First-principles data

| formula | symmetry | method | remark | result |
|---|---|---|---|---|
| HfSi2 | Cmcm, No. 63 | PBEsol + non-self-consistent spin-orbit coupling on rescaled r2SCAN geometries | not checked against measurements | bulk ballistic G/A along [1-10] (T = 300 K) 0.253 ×10¹⁵ S/m² |
| TaC | Fm-3m | RPBE on rescaled r2SCAN geometries | not checked against measurements | bulk ballistic G/A along [10-1] (T = 300 K) 1.06 ×10¹⁵ S/m² |